trigonal In₃GaSe₂S₂ (P3m1, No. 156); GW (G0W0 from PBE); calculated E_gap 1.30 eV